compound	symmetry	case	functional	remark	result
rutile ruthenium(IV) oxide	-	-	mBEEF	-	mean density of states in a window of roughly ±0.2 eV centred on EF 0.483 states/eV per atom
Ba1 Ni1 Sn3	I4mm	-	r2SCAN+SOC	-	mean density of states in a window of roughly ±0.2 eV centred on EF 0.355 states/eV per atom
Pb1 Si1 Sn1 Sr2	Pm	-	LDA (VWN)	-	mean density of states in a window of roughly ±0.2 eV centred on EF 0.420 states/eV per atom
Cu1 Ir1 Nb1 Ru1	Pmmm	-	r2SCAN meta-GGA	-	mean density of states in a window of roughly ±0.2 eV centred on EF 0.893 states/eV per atom; average vF 2.932 10⁵ m/s
Cu2 Ni3 Y1	P6/mmm	biaxially strained by +0.75% in the (0001) plane	HSE06 hybrid DFT	-	mean density of states in a window of roughly ±0.2 eV centred on EF 0.408 states/eV per atom; energy relative to the unstrained structure 1.179 meV/atom; ⟨σ∥⟩ (tension positive) 1.818 GPa
Cu1 Hg1 Se2	P3m1	-	DFT-LDA	-	mean density of states in a window of roughly ±0.2 eV centred on EF 0.593 states/eV per atom
Br1 Cl1 Cu1	P2₁/m	constrained to the AgBrCl lattice	rVV10	-	mean density of states in a window of roughly ±0.2 eV centred on EF 0.550 states/eV per atom; near-EF spin polarization 4.46 %; largest local spin magnetic moment μ_spin 0.401 μB
Bi1 In4	P3̄m1	+1.6% [11̄00] uniaxial strain, lateral dimensions fixed	DFT-LDA	-	mean density of states in a window of roughly ±0.2 eV centred on EF 0.417 states/eV per atom; energy relative to the unstrained structure 1.227 meV/atom; uniaxial tensile stress (negative in compression) 0.929 GPa
Ni2 Si1 Y2	Immm	-	GGA-PBEsol	-	mean density of states in a window of roughly ±0.2 eV centred on EF 0.727 states/eV per atom; arithmetic mean of the Voigt and Reuss shear moduli 43.26 GPa; modulus of elasticity (Hill average) 114.7 GPa; orientationally averaged unscreened plasma frequency 3.837 eV; ρ0λ averaged over transport directions 12.78 10⁻¹⁶ Ω m²; Poisson's ratio νH in the Hill approximation 0.326
HfTiGe	I4/mmm	-	r2SCAN+rVV10	-	mean density of states in a window of roughly ±0.2 eV centred on EF 0.839 states/eV per atom
V7Ru	Im-3m	-	GGA-PBEsol	-	mean density of states in a window of roughly ±0.2 eV centred on EF 1.367 states/eV per atom
Zr2AlC	P63/mmc	on the lattice of Ta2AlC	BEEF-vdW	-	mean density of states in a window of roughly ±0.2 eV centred on EF 0.622 states/eV per atom
Co1 Fe1 Pd4 Ta2	Cmmm	-	HSE06 hybrid DFT	-	mean density of states in a window of roughly ±0.2 eV centred on EF 0.439 states/eV per atom; near-EF spin polarization -70.68 %; largest local spin magnetic moment μ_spin 3.342 μB
Fe4 Sc1 Ti1	F4̄3m	-	GGA-PBEsol	doubtful	mean density of states in a window of roughly ±0.2 eV centred on EF 0.895 states/eV per atom; near-EF spin polarization 12.30 %; largest local spin magnetic moment μ_spin 1.676 μB
L12 TiRh₃	-	-	r2SCAN meta-GGA	-	mean density of states in a window of roughly ±0.2 eV centred on EF 0.867 states/eV per atom; average vF 4.248 10⁵ m/s; orientationally averaged unscreened plasma frequency 6.184 eV; ρ0λ averaged over transport directions 7.167 10⁻¹⁶ Ω m²
In1 Li6 Sn1	P6̄m2	-	GGA-PBEsol	-	mean density of states in a window of roughly ±0.2 eV centred on EF 0.406 states/eV per atom
HfSn2Te6	R-3	at 2 GPa	DFT-LDA	-	mean density of states in a window of roughly ±0.2 eV centred on EF 0.718 states/eV per atom
Li3Ga	Fm-3m	-3.6% biaxial strain in the (110) plane	MS2	-	mean density of states in a window of roughly ±0.2 eV centred on EF 0.374 states/eV per atom; average vF 8.359 10⁵ m/s; energy relative to the unstrained structure 10.48 meV/atom; ⟨σ∥⟩ (tension positive) -3.065 GPa
SnSi3Ge4	P3m1	-	DFT-LDA	-	mean density of states in a window of roughly ±0.2 eV centred on EF 0.105 states/eV per atom
Nb1 Pd2 V1	P4/mmm	constrained to the TaNbPd₂ lattice	r2SCAN meta-GGA	-	mean density of states in a window of roughly ±0.2 eV centred on EF 0.972 states/eV per atom; average vF 3.763 10⁵ m/s
As1 Nb1 Si1	P4/nmm	biaxially strained by -2% in the (110) plane	SG4	-	mean density of states in a window of roughly ±0.2 eV centred on EF 0.190 states/eV per atom; energy relative to the unstrained structure 18.37 meV/atom; ⟨σ∥⟩ (tension positive) -9.480 GPa
NbMo4Si	Amm2	+2% uniaxial strain along [001], other dimensions held	AM05	-	mean density of states in a window of roughly ±0.2 eV centred on EF 0.842 states/eV per atom
Bi2 Ca1 Zr1	R3̄m	+2.4% [11̄00] uniaxial strain	GGA-PBEsol	-	mean density of states in a window of roughly ±0.2 eV centred on EF 0.276 states/eV per atom; average vF 5.678 10⁵ m/s; energy relative to the unstrained structure 2.633 meV/atom; uniaxial tensile stress (negative in compression) 1.202 GPa
Ge1 Ru2 Si1 Y1	I4mm	biaxially strained by +2% in the (001) plane	optB86b-vdW	doubtful: the average over energy may be far from the value at the Fermi level itself, and can even change the other way	mean density of states in a window of roughly ±0.2 eV centred on EF 0.483 states/eV per atom